formula  system  theory  remark  thermodynamically stable charge state over the entire 4H-SiC band gap [e]
C dangling bond (backed by three C, a C on a Si site of the top layer) with added F near the interface of SiO2 on the polar faces of 4H-SiC (model 4)  4H-SiC(0001) Si-face/SiO2, interface no. 1, 1.1 Å on the semiconductor side  HSE06  one site in one model; shallow levels aren't counted; a lower structure may be missing  0.00